SnCu<sub>3</sub>, (111) surface slab, thickness t ≈ 9 Å by DFT (LDA) → work function 4.8 eV
GaAu<sub>3</sub>Sr<sub>2</sub> [Pmm2], neutral missing Au atom (V<sub>Au</sub>) (next to 1 Au and 2 Ga), supercell size: 24 atoms by DFT-r2SCAN → mean radial shift ⟨Δr⟩ of the defect's first neighbours (negative if inward) 0.004 Å, largest atomic shift in the host crystal 0.054 Å
Al<sub>3</sub>NP<sub>2</sub> [P-4m2], substitutional O impurity at the P site (O<sub>P</sub>) (site 3 of 3), 1/16 substitution by DFT-r2SCAN (remark: doubtful) → net spin magnetic moment per cell 0.185 μ_B, maximum local spin moment 0.003 μ_B
GaFeMn<sub>2</sub>, (110) surface slab, t ≈ 8 Å, outermost Ga atoms replaced with Sn by rMS-RPBEl → density of states N(E) averaged over approximately E<sub>F</sub> ± 0.2 eV 0.929 states/eV per atom, spin polarization P close to the Fermi level 12.94 %, maximum local spin moment 3.116 μ_B
ZnGaInO<sub>4</sub> [R3m], substitutional Nb impurity at the Zn site (Nb<sub>Zn</sub>), 1/4 substitution by DFT-PBEsol (remark: doubtful: the moment doesn't fit the electron count, so bands are partly filled on this k-mesh) → calculated largest energy gap near the Fermi level 1.213 eV, calculated gap between the highest occupied and lowest unoccupied levels 0.000 eV [lab value: undoped ZnGaInO4 (phase not stated): band gap 3.4 eV]
(10-11)-oriented MoTa<sub>4</sub> surface [R-3m], 11.5 Å thick layer by DFT-HSE06 (remark: doubtful: it includes the strain energy of another functional's geometry) → γ<sub>surf</sub> 3.1 J/m2
Al<sub>4</sub>As<sub>3</sub>Sb [I2<sub>1</sub>2<sub>1</sub>2<sub>1</sub>], neutral H in an interstitial position (H<sub>i</sub>), supercell size: 32 atoms by DFT-r2SCAN → largest atomic shift in the host crystal 0.153 Å
NbLaSr<sub>2</sub>N<sub>4</sub> [Pmn2<sub>1</sub>], neutral missing Nb atom (V<sub>Nb</sub>), supercell size: 32 atoms by DFT-r2SCAN (remark: doubtful: differences from other cells or methods may come from unequal k-meshes, smearings or other settings) → maximum local spin moment 1.409 μ_B